With r²SCAN, we obtain for an O atom (bonded to 3 In and 1 Zn; 2.68 Å from the defect) at interstitial H (charge +1; as a hydroxyl; nearest metals In at 2.6 Å, In at 2.7 Å, In at 3.0 Å, In at 3.1 Å and In at 3.1 Å) in amorphous oxide of In and Zn in the atomic ratio 2:1 (remark: such values missed their lab check; a learned potential made the glass; includes a lasting rearrangement of the glass) a quadrupole coupling C_Q of ¹⁷O of 2.15 MHz and a field-gradient asymmetry η of 0.50. With HSE06-D3(BJ)//r²SCAN+rVV10 with a ωB97M-V cluster correction, we obtain for the etch step (*N)2(*NH)SiF + HF(g) → (*N)2SiF2···*NH2 (HF adding across the Si-N back bond (to *NH)) on β-Si₃N₄(0001) with OH and NH coverages of 6.0 and 6.0 nm⁻² (1.50 nm² surface cell) (remark: not checked against measurements; the surface is metastable, as it has a lower form) an adsorption energy before reaction (negative if bound) of -0.56 eV. With PBE0-D3(BJ)//ωB97X-D3(BJ), we obtain for dissociative electron capture by gaseous PH₂(NiPr₂) to form the PH₂⁻ anion and neutral NiPr₂ (remark: not checked against measurements) a thermochemical threshold energy at 0 K of 1.47 eV. Calculations on a Cl atom (bonded to Ta; Cl-Ta 2.31 Å; one of 2 alike) of intact adsorbed TaCl5 on bare monoclinic ZrO2(-111) (coverage 0.75 per nm²) with HSE06 ΔSCF on r²SCAN+rVV10 geometries (remark: its lab check passed, but had no case like this) yield a core-level Cl 2p3/2 binding energy (from the vacuum level of the adsorbate-free surface, calibrated to one measured line) of 204.12 eV.